First-principles data

We ran r²SCAN on In4GaAlN3As3 in Cm (at 15 GPa) (remark: doubtful: the cell's symmetry or starting geometry may have kept it from a lower structure) and found that its crystallographic density D_x is 7.015 g cm⁻³, its mean nearest-neighbour (NN) spacing is 2.075 Å, its minimum first-shell coordination distance d_min of N is 1.852 Å, its longest N bond length in the first coordination shell is 2.176 Å and its (V − V_0)/V_0 is -16.98 %.